DFT results

MoSi2 (I4/mmm), (100) surface, axes: 3.2 × 3.2 × 7.9 Å by optB88-vdW//rev-vdW-DF2 (remark: not checked against measurements) -> vacuum work function 5.0 eV; vs experimental value: MoSi2 (I4/mmm): work function 4.5 eV (approximate mid-value of reported values)
gaseous MoOCl(NEtMe), name: chloro(ethylmethylamido)oxomolybdenum by PBE0-D3(BJ)//ωB97X-D3(BJ) (remark: not checked against measurements; a ground state's spin is unsure) -> vertical ionisation energy (VIE) 7.70 eV, adiabatic ionisation energy 7.30 eV, electron affinity (vertical) 1.02 eV, adiabatic electron affinity EA_ad 1.18 eV
gas-phase ligand exchange Rh(CH2CHCHCH2)Cp + Al(CH3)3 → Rh(CH2CHCHCH2)(CH3) + Al(CH3)2Cp by ωB97M-V//ωB97X-D3(BJ) (remark: not checked against measurements) -> relative enthalpy ΔH of the singlet TS in step 1 of 2 at 298 K (separated reactants as zero) 60.3 kJ/mol
HBr attack on a GeH2(OH)-TeGeH3 cluster representing GeTe with Ge–Te bond rupture in aqueous medium, 1 M pre-complexed etchant, +3 explicit H2O, direct reaction, no adduct formed by r2SCAN-D4/SMD//B3LYP-D4 (remark: this method missed its lab check) -> ΔG_RC relative to isolated reactants (T = 25 °C) 14.3 kJ/mol, relative Gibbs energy of the post-reaction complex (25 °C, separated reactants as zero) 53.7 kJ/mol
the gas-phase dissociation SiCl2BrI → SiCl2Br + I by PBE0-D3(BJ)//ωB97X-D3(BJ) (remark: not checked against measurements) -> energy required to break the bond at T = 0 K 3.01 eV
single N-for-O substitution in an amorphous oxide with cation composition In:Ga:Zn = 4:1:1, charge +1, as N bonded to an O, with O bonded to In at 2.21 Å, In at 2.23 Å, In at 2.59 Å, and N bonded to In at 2.11 Å, In at 2.16 Å by r2SCAN (remark: a learned potential made the glass) -> O–N bond length 1.549 Å, highest harmonic wavenumber of the defect with the host atoms frozen 728 cm^-1, Bader partial charge on that oxygen -0.94 e, Bader partial charge on that nitrogen -0.85 e
carbon at the symmetric [-111] tilt boundary Σ7 (321) of bcc molybdenum, solute coverage of 1.08 nm⁻² by RPBE (remark: the same calculation in r2SCAN missed its lab check) -> strongest-binding-site segregation energy, relative to the most stable site in bulk Mo (negative if bound) -1.62 eV
cubic titanium mononitride (TiN) (Fm-3m, No. 225), Si impurity, chemical potentials bounded by the elemental phases or spontaneous vacancy formation, competing compounds not considered by r2SCAN (remark: this method missed its lab check) -> equilibrium activation energy Q for diffusion via Ti vacancies in the Ti-rich limit, measured from its lowest-energy site 5.54 eV, Ti-rich equilibrium activation enthalpy of diffusion via V_N, with its most stable site as the zero of energy 3.73 eV, N-rich equilibrium activation enthalpy of diffusion via V_Ti, with its most stable site as the zero of energy 3.32 eV, equilibrium activation energy Q for diffusion via N vacancies in the N-rich limit, measured from its lowest-energy site 10.37 eV
Zn-Zr co-doped wurtzite AlN with 16.7% Zn and 16.7% Zr on the cation sites, (0001) layer biaxially strained by -2%, one Al32Zn8Zr8N48 quasirandom cell, no configurational averaging by LDA (remark: not checked against measurements) -> lattice parameter a 3.136 Å, cell length c 5.108 Å
amorphous InGaZnO4 of low density (5.24 g/cm³), In atom (neighbours O at 2.13, 2.15, 2.15, 2.21 and 2.37 Å; nearest metal Ga at 3.00 Å; 5.47 Å from the defect) at an O vacancy holding one H (charge 0; as H on metal; the missing O was bonded to 2 Ga and 1 Zn; nearest metals Ga at 1.7 Å, Ga at 1.8 Å, Zn at 3.1 Å, Zn at 3.4 Å and In at 3.8 Å) by LAK on r2SCAN geometries (remark: not checked against measurements; a learned potential made the glass; the isotropic part lacks core polarization; this form is never the stable one in HSE06) -> ¹¹⁵In isotropic hyperfine coupling constant 24.6 MHz, principal value of A(¹¹⁵In) with the smallest magnitude 24.3 MHz, intermediate-magnitude principal value of the ¹¹⁵In hyperfine tensor 24.5 MHz, largest-magnitude eigenvalue of the In-115 hyperfine matrix 25.0 MHz
180° wall between polar domains on the (21-30) plane of wurtzite ZnO, IDB*, kink density 1 per 2.5 cells, wall displacement via kink migration, ε_xx = ε_yy = -2% with z along the polar axis by r2SCAN (remark: not checked against measurements) -> domain wall energy per unit area 215.7 mJ/m², Peierls barrier of the domain wall per unit area 114.1 mJ/m², polarisation change across the domain wall 186.8 μC/cm2
a-InGaZnO (In:Ga:Zn = 2:1:1), O atom (bonded to 2 In and 2 Zn at 2.05 to 2.23 Å), pristine, quenched model 1 by r2SCAN with semicore states (remark: such values missed their lab check; a learned potential made the glass) -> ¹⁷O NMR quadrupolar coupling parameter C_Q -2.32 MHz
hexagonal ruthenium metal (Ru) (P6_3/mmc, No. 194), free-standing (10-10) slab, 1.17 nm thick,, 10-layer slab, Ru-terminated on both sides with an as-cut outer interlayer spacing of 0.78 Å, ordered O adlayer on the top surface at 8.7 atoms/nm², transport along [0001] at 300 K by r2SCAN (remark: not checked against measurements; magnetic here, unlike the bulk, perhaps spuriously; functionals differ widely on its moments) -> width-normalized ballistic conductance at ΔE_F = -0.2 eV 13.1 G₀/nm, width-normalized ballistic conductance at ΔE_F = -0.1 eV 13.6 G₀/nm, width-normalized ballistic conductance at ΔE_F = +0.1 eV 12.1 G₀/nm, width-normalized ballistic conductance at ΔE_F = +0.2 eV 12.3 G₀/nm
Cl on O's site in amorphous In-Zn oxide (In:Zn = 2:1), at an O site originally bonded to In at 2.11 Å, In at 2.14 Å, In at 2.16 Å, Zn at 2.39 Å, Fermi level at the conduction band minimum, against ½Cl2 and ½O2 by HSE06 (remark: a learned potential made the glass; not checked against measurements; one site in one model; includes a lasting rearrangement of the glass) -> formation energy in charge state -1 2.61 eV
Al(CH3)2 adsorbed on the Al/Sc-terminated (111) surface of Al3Sc precovered with Al at 16.4 nm⁻², supercell area of 1.16 nm² by optB88-vdW//rev-vdW-DF2 (remark: the same calculation in rev-vdW-DF2 missed its lab check on clean surfaces; the surface itself rearranges; the layer rearranges into a lower form than its reference; an adsorbed state may be short-lived) -> formation energy w.r.t. Al(s) + CH4(g) + H2(g) 0.62 eV, E_ads − E_ads(clean surface), positive if weaker 0.47 eV
the gas-phase reaction Hf(OMe)4 + HF → HfF(OMe)3 + MeOH by transition-state theory on ωB97M-V//PBE0-D3(BJ) (remark: not checked against measurements; the reactants first form a complex; the barrier from the reactants' complex may be much higher) -> log10 of the pseudo-first-order rate constant in s⁻¹ at 100 Pa of co-reactant and 400 °C 6.5